{"compound": "beta-lithium nitride", "space_group": "P63/mmc", "method": "PBEsol", "me* [m_0]": 0.33}
{"compound": "Al2Ge", "space_group": "I4/mcm", "method": "SCAN", "remark": "doubtful: it includes the strain energy of another functional's geometry", "formation energy per atom [eV/atom]": 0.11}
{"compound": "white tin (tin)", "system": "+2.4% biaxial strain in the (001) plane", "method": "PET-OMAD-S (machine-learned potential)", "remark": "without LO-TO splitting", "ω_max(Γ) [cm^-1]": 112, "lab value": "unstrained Sn (β-Sn, I41/amd): highest zone-centre phonon 132.5 cm⁻¹ (Γ5 mode, neutron scattering)"}
{"compound": "θ-tantalum nitride", "system": "+4.5% uniaxial strain along [0001]", "method": "r2SCAN", "density of states within about 0.2 eV of the Fermi energy [states/eV per atom]": 0.027, "energy relative to the unstrained structure [meV/atom]": 51.16, "σ_uniaxial (tensile > 0) [GPa]": 33.01}
{"compound": "α-rhombohedral boron", "system": "-2.4% biaxial strain in the (10-10) plane", "method": "PBEsol", "theoretical smallest valence-to-conduction band gap at the same k-point [eV]": 1.646, "lab value": "B (amorphous): smallest direct gap 2.08 eV (298 K, onset of direct absorption, tentative assignment, 0.37 um film, optical absorption)"}
{"compound": "AgAuSn", "space_group": "R3m", "method": "r²SCAN+SOC", "remark": "doubtful: it includes the strain energy of another functional's geometry", "formation energy per atom [eV/atom]": 0.09}
{"compound": "cubic antiperovskite Ca3NSb", "system": "-0.8% uniaxial strain along [001]", "method": "PBEsol", "theoretical smallest valence-to-conduction band gap at the same k-point [eV]": 0.282}
{"compound": "Hf2CO", "space_group": "R-3m", "method": "MACE-MPA-0 (machine-learned potential)", "remark": "without LO-TO splitting", "ω_max(Γ) [cm^-1]": 454}
{"compound": "ReC2", "space_group": "P63/mmc", "method": "r2SCAN", "ρλ product along [001] [10⁻¹⁶ Ω m²]": 5.925}
{"compound": "Hf2TiC2N", "space_group": "P-3m1", "method": "PBEsol", "theoretical density [g/cc]": 10.90, "mean NN distance [Å]": 2.228, "unit-cell parameter a [Å]": 3.175, "c-axis length [Å]": 7.730, "mean bond length between the Ti site and its 6 nearest neighbours [Å]": 2.208}
{"compound": "WMoCSi", "space_group": "P3m1", "method": "r2SCAN", "room-temperature resistivity [micro-ohm cm]": 23.1}
{"compound": "wurtzite SiGe", "system": "+3.6% biaxial strain in the (0001) plane, other dimensions held", "method": "HSE06", "theoretical smallest valence-to-conduction band gap at the same k-point [eV]": 0.520}